| formula | symmetry | case | method | volume [Å³ per atom] |
|---|---|---|---|---|
| B3 In1 N4 | P-43m | - | vdW-DF2 | 8.7 |
| CoRu3Si4 | Pm | - | PET-OMat-S (machine-learned potential) | 13.2 |
| ordered W₀.₅Mo₀.₅Co₃ | P-6m2 | - | EAM (force field) | 12.2 |
| WMo3S8 | Pmm2 | +2.4% biaxial strain in the (010) plane | PET-OMat-S+D3(BJ) (machine-learned potential) | 18.2 |